DFT results

Formula, Case, Theory, Remark, Harmonic vibrational wavenumber ν̃ [1/cm]
α-cristobalite SiO2(101) with 4.9 single silanols per nm², "band of the rock of CH3 bonded to C (mixed with the rock of CH2 bonded to C and O; the highest in wavenumber of 3 such; one mode per cell) at the reacting site after the step O-H* + SiMe3(OEt) → O-SiMe2(OEt)* + CH4, 1.6 nm² cell", r2SCAN+rVV10, such values missed their lab check in r2SCAN+rVV10; the product may have lower forms, 1173